Calculated properties

- ZnInAlO4 (zinc indium aluminum oxide) (P2/m, monoclinic): r²SCAN heat of formation -2.30 eV atom⁻¹
- DyThAsS2 (Pnma, orthorhombic): r²SCAN incompressibility 82 GPa
- NV defect (q = −1) in zinc-blende SiC with tin in the side position at a strain of (+0.6%, +0.6%, 0%): PBE (216 sites) D value 996.5 MHz, E (ZFS) 46.7 MHz
- SrTaN2 (strontium tantalum nitride) (R-3m, rhombohedral): r²SCAN atomic volume 13.2 Å³ per atom